orthorhombic SrMn2F6 (Pnma), (201) surface plane | r²SCAN+U | ionization energy: 5.35 eV
tetragonal ordered CdTe0.25Se0.5S0.25 (I-42m), (102) surface plane | r²SCAN+rVV10 | ionization energy: 5.87 eV